At the r2SCAN level, HfPdAuGa [F-43m] shows a crystal density of 13.48 g cm⁻³, a mean NN distance of 2.805 Å, a lattice parameter a of 6.478 Å and a mean Au-site bond distance (CN = 8) of 2.805 Å.
According to r2SCAN, TiRu2Ni intermetallic [P4/mmm] has a crystal density of 9.768 g cm⁻³, a mean NN distance of 2.635 Å, a lattice parameter a of 3.780 Å, a c of 3.672 Å and a mean Ti-site bond distance (CN = 12) of 2.648 Å.
At the rVV10 level, HfMoSe2Te2 [P-6m2] shows a crystal density of 7.405 g cm⁻³, a mean NN distance of 2.755 Å, a lattice parameter a of 3.596 Å, a c of 13.77 Å and a mean Hf-site bond distance (CN = 6) of 2.881 Å.
At the r2SCAN level, TaRuNiAl intermetallic [F-43m] shows a crystal density of 10.91 g cm⁻³, a mean NN distance of 2.629 Å, a lattice parameter a of 6.072 Å and a mean Ta-site bond distance (CN = 8) of 2.629 Å.
At the r2SCAN level, In2S2Te [I41md] shows a crystal density of 4.343 g cm⁻³, a mean NN distance of 2.533 Å, a lattice parameter a of 7.625 Å, a c of 11.08 Å and a mean separation ⟨d⟩ between indium and its 4 closest neighbors of 2.576 Å.
According to PBEsol, Y2AgAu [Fm-3m] has a crystal density of 8.868 g cm⁻³, a mean NN distance of 3.085 Å, a lattice parameter a of 7.124 Å, a mean separation ⟨d⟩ between silver and its 8 closest neighbors of 3.085 Å and a mean separation ⟨d⟩ between gold and its 8 closest neighbors of 3.085 Å.
According to r2SCAN, In2Ga3AsBi4 [R3m] has a crystal density of 6.880 g cm⁻³, a mean NN distance of 2.703 Å, a lattice parameter a of 4.522 Å, a c of 55.19 Å and a mean Bi-site bond distance (CN = 4) of 2.795 Å.
According to r2SCAN, ordered BaTe0.75Se0.25 [Pm-3m] has a crystal density of 4.956 g cm⁻³, a mean NN distance of 3.485 Å, a lattice parameter a of 6.971 Å and a mean Se-site bond distance (CN = 6) of 3.485 Å.
According to PBEsol, Li3EuBi2S6 [C2/m] has a crystal density of 5.249 g cm⁻³, a mean NN distance of 2.669 Å, a lattice parameter a of 6.818 Å, a length of lattice vector b of 11.83 Å, a c of 6.545 Å and an interaxial angle β in the conventional cell of 110.2 deg.
According to r2SCAN, scandium niobium oxide (ScNbO4) [C2/c] has a crystal density of 5.094 g cm⁻³, a mean NN distance of 1.928 Å, a lattice parameter a of 6.863 Å, a length of lattice vector b of 10.56 Å, a c of 4.954 Å and an interaxial angle β in the conventional cell of 132.8 deg.
According to r2SCAN, Sr2CaSnTeSe3 [Pm] has a crystal density of 4.740 g cm⁻³, a mean NN distance of 3.055 Å, a lattice parameter a of 7.652 Å, a length of lattice vector b of 4.409 Å, a c of 7.696 Å and an interaxial angle β in the conventional cell of 109.5 deg.
At the r2SCAN level, ordered Al0.5In0.5P0.25As0.25Sb0.5 [Fmm2] shows a crystal density of 4.697 g cm⁻³, a mean NN distance of 2.538 Å, a lattice parameter a of 8.517 Å, a length of lattice vector b of 8.632 Å, a c of 12.18 Å and a mean separation ⟨d⟩ between indium and its 4 closest neighbors of 2.703 Å.